Computed values

When lithium molybdenum oxide (Li3MoO4) (Pmmn) is calculated with Boltzmann equation in r²SCAN (remark: without scattering by electrons or spins), the ratio of maximum to minimum directional lattice thermal conductivity at 300 K from the Boltzmann transport equation with the r2SCAN functional is 3.56, the κ_lat along the lowest-conductivity axis (T = 300 K, BTE, r²SCAN) is 5.69 W m⁻¹ K⁻¹ and the orientationally averaged κ_lat at 300 K from r2SCAN is 11.08 W m⁻¹ K⁻¹.